Simulation summary

compound & symmetry & system & method & remark & γ_surf [J m⁻²] \\
\hline
CoLaN3 & C2/m & (010) facet, 6.0 Å film & PBEsol & - & 0.85 \\
ordered AlAs0.4Sb0.6 & Cm & (010) facet, 6.3 Å film & PET-OMat-S (machine-learned potential) & - & 0.59 \\
Ba2AuCu & Fm-3m & (110) surface, 8.2 Å film & PET-OMAD-S (machine-learned potential) & - & 0.40 \\
AuPd3Mg4 & R-3m & (11-20) facet, 9.0 Å film & r2SCAN & - & 1.11 \\
AuLiS2 & C2/m & (100) facet, 10.1 Å film & HSE06 & - & 0.17 \\
Pd4Nb5As4 & I4/m & (110) facet, 22.2 Å film & PBEsol & - & 1.60 \\
Zr4C3P & R-3m & (11-20) surface, 6.7 Å film & HSE06 & doubtful: it includes the strain energy of another functional's geometry & 2.77 \\
ZnRh2Y2 & C2/c & (100) facet, 9.5 Å film & r2SCAN & - & 1.40 \\
RhLiS2 & P-3m1 & (10-10) facet, 9.3 Å film & r2SCAN & - & 0.99 \\
La2CoMnO6 & P21/c & (010) surface, 10.8 Å film & PBEsol & - & 1.20 \\
AlAg2Mn2S6 & C2/m & (010) facet, 10.1 Å film & LDA & doubtful: it includes the strain energy of another functional's geometry & 0.68 \\
Al7Zn2 & P-31m & (10-10) facet, 4.2 Å film & MACE-MPA-0 (machine-learned potential) & - & 0.84 \\
HfCoSi & P4/nmm & (100) surface, 5.5 Å film & HISS & doubtful: it includes the strain energy of another functional's geometry & 2.93 \\
GaNi2Si & P4/mmm & (110) facet, 5.9 Å film & r2SCAN & - & 1.10 \\
GaScMg & Pnma & (001) facet, 8.3 Å film & r2SCAN & - & 1.39 \\
LaRhGe2 & Cmcm & (001) surface, 4.3 Å film & PBEsol & - & 1.26 \\
GaIn4As4Sb & I-4m2 & (100) facet, 8.6 Å film & LDA & doubtful: it includes the strain energy of another functional's geometry & 0.61 \\
Y3Sb2Se & P-3m1 & (11-20) facet, 6.4 Å film & N12 & doubtful: it includes the strain energy of another functional's geometry & 1.04 \\
ordered Mg0.5Zn0.5O & P-4m2 & (100) facet, 11.3 Å film & rigid-ion Morse (force field) & - & 1.28 \\
ZrIn3 & I4/mmm & (100) surface, 4.2 Å film & r2SCAN & - & 1.17 \\
Ru3Cr & Imm2 & (100) facet, 8.0 Å film & PET-OMat-S (machine-learned potential) & - & 2.92 \\
LiTlZnSe2 & C2/m & (010) surface, 8.3 Å film & PET-MAD-S 1.6 (machine-learned potential) & - & 0.37 \\
Cu2Ti & P6_3/mmc & (10-10) facet, 12.5 Å film & PBEsol & - & 1.92 \\
Mg2B & P-3m1 & (11-20) surface, 7.8 Å film & rVV10 & doubtful: it includes the strain energy of another functional's geometry & 1.17 \\